Computed values

Q: What does r2SCAN+rVV10 give for BaMg5P4 in P2/c?
A: The volume per atom is 22.5 Å³/atom.

Task: estimate the r2SCAN result for SiO2 in C2221.
Answer: net spin moment 0.00 μB/atom